Simulation summary

Task: estimate the r2SCAN meta-GGA result for a Ga vacancy near the interface of SiO2 on the polar faces of GaN (0.6 Å inside GaN from its Ga-polar (0001) interface with SiO2 (interface 1), bonded to 3 N and 1 O) (remark: one site in one model; a metastable level in HSE06; a nearby site is lower; a lower state of another sort isn't counted; includes a wider rearrangement of the stack; the same calculation in HSE06 missed its lab check).
Answer: transition level above valence band of GaN (-1/-2) 1.53 eV

Task: estimate the r2SCAN meta-GGA result for Ga on Si's site at the C core of the Frank partial of vacancy type in SiC (P63mc) (4H polytype, b = 1/4[0001], ξ along ⟨11-20⟩, faulted (0001) plane, lowest-energy core among those searched, 12.3 Å line length per defect) (remark: not checked against measurements).
Answer: transition level above the bulk valence band (+1/0, at the core) 1.05 eV, transition level above the bulk valence band (0/-1, at the core) 1.26 eV and transition level above the bulk valence band (0/-1, in the bulk) 0.13 eV

Q: What does r2SCAN+rVV10 give for the reaction O-AlMe2* + H2 → O-AlHMe* + CH4 (co-reactant's ligand exchange; following O-H* + AlMe3 → O-AlMe2* + CH4; the grafted Al is bonded to one O and one OH of the surface) on α-cristobalite SiO2(101) at a hydroxyl coverage of 4.9 nm⁻² (one OH per silanol Si) (simulation cell of area 1.63 nm²) (remark: charges from the smooth valence density)?
A: The Bader charge of the reacting Al atom at the transition state is 2.37 e and the Bader charge of the reacting C atom at the transition state is -0.57 e.

Q: What does optB88-vdW//rev-vdW-DF2 give for the reaction Al(CH3CH(CH2)CH3)3Cl* + Co(tmeda)Cl* → Co(CH3CH(CH2)CH3)(tmeda)Cl* + Al(CH3CH(CH2)CH3)2Cl* on Al/Co-terminated CoAl(110) (tmeda: tetramethylethylenediamine) (remark: the same calculation in rev-vdW-DF2 missed its lab check; only an estimate, as no saddle converged)?
A: The activation barrier from the separately adsorbed reactants is 2.05 eV.

Q: What does r2SCAN meta-GGA give for an O atom (bonded to 1 In, 1 Ga and 2 Zn; 3.18 Å from the defect) at interstitial H (charge -1; as H on metal; nearest metals Zn at 1.7 Å, Zn at 1.8 Å, In at 3.0 Å, Ga at 3.0 Å and In at 3.2 Å) in amorphous In-Ga-Zn oxide (In:Ga:Zn = 2:1:2) (remark: not checked against measurements; a learned potential made the glass; usually not the lowest form at this charge; without the cell's charged background, about 0.2 eV higher per unit of positive charge; with the core hole its sign may differ)?
A: The initial-state O 1s binding-energy shift (relative to its element's mean in the defect-free film) is 0.16 eV and the initial-state O 1s binding-energy shift (relative to the same atom without the defect) is 0.13 eV.

Q: What does r2SCAN with HSE06 band edges give for Sn on Zn's site in zinc-blende ZnS (F-43m) (remark: such peaks were too low in GaN)?
A: The emission peak if radiative (hole capture at charge 0) is 1.21 eV.

Q: What does CCSD(T)//ωB97X-D3(BJ) give for the gas-phase dissociative electron attachment e⁻ + GaCl2(NEtMe) → GaCl2⁻ + NEtMe (remark: not checked against measurements)?
A: The thermochemical threshold energy at 0 K is 0.23 eV.

Task: estimate the RPBE ΔSCF on r2SCAN+rVV10 geometries result for an F atom (bonded to C; one of 7 alike) of intact adsorbed octafluorocyclobutane on clean C54-TiSi2(001) (adsorption density 0.64 nm⁻²) (remark: its lab check passed, but had no case like this; the thin slab distorts; the surface is metastable, as it has a lower form; at best metastable, as a reacted form is lower; a charge-transfer final state, so the main line may lie higher).
Answer: core-level F 1s binding energy (from the Fermi level, calibrated to one measured line) 688.70 eV